{"formula": "excess Ag atom dissolved in porous OSG (SiCOH) at two methyl groups per three Si", "case": "charge q = +1, average of all cells", "xc": "PBEsol on r2SCAN geometries", "remark": "not checked against measurements; the glass is a bond-switching model; a lower path may be missing", "energy barrier to migrate 10 Å from the most stable site [eV]": 0.75}
{"formula": "Mo interstitial in a-Al3O3N", "case": "charge q = 0, average of all cells", "xc": "r2SCAN+rVV10 on r2SCAN geometries", "remark": "not checked against measurements; a learned potential made the glass; an electronic state is unsure", "energy barrier to migrate 10 Å from the most stable site [eV]": 3.59}
{"formula": "an extra Ti atom in amorphous HfAl2O5", "case": "charge +4, mean over cells", "xc": "PBEsol on r2SCAN geometries", "remark": "not checked against measurements; a learned potential made the glass; a lower path may be missing", "energy barrier to migrate 10 Å from the most stable site [eV]": 4.58}
{"formula": "interstitial Al atom in hydrogenated amorphous silicon containing 10 at.% hydrogen", "case": "charge q = +1, average of all cells", "xc": "DD-PBE0 on r2SCAN geometries", "remark": "not checked against measurements; a learned potential made the glass; an electronic state is unsure; a saddle is unconfirmed; may be too low, as a lower state was found; a lower path may be missing", "energy barrier to migrate 10 Å from the most stable site [eV]": 1.70}
{"formula": "Li interstitial in a-GeS2", "case": "charge q = +1, average of all cells", "xc": "PBEsol on r2SCAN geometries", "remark": "not checked against measurements; a learned potential made the glass; the guest binds to a flaw of the glass in some cells", "energy barrier to migrate 10 Å from the most stable site [eV]": 0.34}
{"formula": "Ti interstitial in a-HfO2", "case": "charge q = +4, average of all cells", "xc": "HSE06 on r2SCAN geometries", "remark": "not checked against measurements; a learned potential made the glass; a saddle is unconfirmed; a lower path may be missing; may be too low, as a lower state was found", "energy barrier to migrate 10 Å from the most stable site [eV]": 3.96}
{"formula": "Mo interstitial in a-TeO2", "case": "charge q = +3, average of all cells", "xc": "HSE06 on r2SCAN geometries", "remark": "not checked against measurements; a learned potential made the glass; a lower path may be missing; a saddle is unconfirmed", "energy barrier to migrate 10 Å from the most stable site [eV]": 4.29}
{"formula": "an extra Co atom in amorphous SnO2", "case": "charge +2, mean over cells", "xc": "PBEsol on r2SCAN geometries", "remark": "not checked against measurements; a learned potential made the glass; an electronic state is unsure; a lower path may be missing", "energy barrier to migrate 10 Å from the most stable site [eV]": 2.43}
{"formula": "Y interstitial in a-AlN", "case": "charge q = +1, average of all cells", "xc": "DD-PBE0 on r2SCAN geometries", "remark": "not checked against measurements; a learned potential made the glass; a lower path may be missing", "energy barrier to migrate 10 Å from the most stable site [eV]": 4.37}
{"formula": "Ni interstitial in a-Nb2O5", "case": "charge q = +2, average of all cells", "xc": "DD-PBE0 on r2SCAN geometries", "remark": "not checked against measurements; a learned potential made the glass", "energy barrier to migrate 10 Å from the most stable site [eV]": 1.22}
{"formula": "excess Sr atom dissolved in porous OSG (SiCOH) at two methyl groups per three Si", "case": "charge q = +2, average of all cells", "xc": "HSE06 on r2SCAN geometries", "remark": "not checked against measurements; the glass is a bond-switching model", "energy barrier to migrate 10 Å from the most stable site [eV]": 1.28}
{"formula": "Rh interstitial in a-Sc2O3", "case": "charge q = +1, average of all cells", "xc": "PBEsol on r2SCAN geometries", "remark": "not checked against measurements; a learned potential made the glass; the glass settles at the lowest site, which raises the barrier", "energy barrier to migrate 10 Å from the most stable site [eV]": 2.59}
{"formula": "an extra Co atom in amorphous HfSiO4", "case": "charge 0, mean over cells", "xc": "HSE06 on r2SCAN geometries", "remark": "not checked against measurements; a learned potential made the glass; charge or spin leaves the guest in some cells; an electronic state is unsure", "energy barrier to migrate 10 Å from the most stable site [eV]": 1.17}
{"formula": "Mo interstitial in a-WO3", "case": "charge q = +6, average of all cells", "xc": "PBEsol on r2SCAN geometries", "remark": "not checked against measurements; a learned potential made the glass; a saddle is unconfirmed; a lower path may be missing; the glass settles at the lowest site, which raises the barrier", "energy barrier to migrate 10 Å from the most stable site [eV]": 3.18}
{"formula": "Rh interstitial in a-SnO2", "case": "charge q = +3, average of all cells", "xc": "HSE06 on r2SCAN geometries", "remark": "not checked against measurements; a learned potential made the glass; charge or spin leaves the guest in some cells; an electronic state is unsure", "energy barrier to migrate 10 Å from the most stable site [eV]": 4.21}
{"formula": "single Rh interstitial in amorphous SiOₓ, x = 1.5", "case": "charge q = +1, average of all cells", "xc": "DD-PBE0 on r2SCAN geometries", "remark": "not checked against measurements; the glass is a bond-switching model; charge or spin leaves the guest in some cells; an electronic state is unsure; a lower path may be missing", "energy barrier to migrate 10 Å from the most stable site [eV]": 3.51}
{"formula": "an extra Rh atom in amorphous Zr2Al2O7", "case": "charge +1, mean over cells", "xc": "r2SCAN+rVV10 on r2SCAN geometries", "remark": "not checked against measurements; a learned potential made the glass; an electronic state is unsure; a lower path may be missing", "energy barrier to migrate 10 Å from the most stable site [eV]": 2.75}
{"formula": "Tl interstitial in a-Al2O3", "case": "charge q = +1, average of all cells", "xc": "r2SCAN", "remark": "not checked against measurements; a learned potential made the glass; a lower path may be missing; the glass settles at the lowest site, which raises the barrier", "energy barrier to migrate 10 Å from the most stable site [eV]": 4.80}
{"formula": "borosilicate glass with four B for every 15 Si, containing one interstitial Ag atom", "case": "charge q = +1, average of all cells", "xc": "PBEsol on r2SCAN geometries", "remark": "not checked against measurements; the glass is a bond-switching model", "energy barrier to migrate 10 Å from the most stable site [eV]": 0.39}
{"formula": "extra Be atom in OSG (SiCOH) in which one quarter of the bridges are CH2", "case": "charge q = 0, average of all cells", "xc": "PBEsol on r2SCAN geometries", "remark": "not checked against measurements; the glass is a bond-switching model; charge or spin leaves the guest in some cells; a lower path may be missing", "energy barrier to migrate 10 Å from the most stable site [eV]": 2.74}